First-principles data

compound & symmetry & system & method & γ_surf [J/m^2] \\
\hline
stannite Cu2HgGeTe4 (101) surface & - & - & r2SCAN+rVV10 & 0.5 \\
Zn16PbSi16Sb31 (310) surface & C2, monoclinic & - & r2SCAN & 0.7 \\
La5Sb3 & P63/mcm & (11-22) surface & r2SCAN & 0.8 \\
AgMg2GaTe4 (102) surface & I-42m, tetragonal & - & r2SCAN & 0.3 \\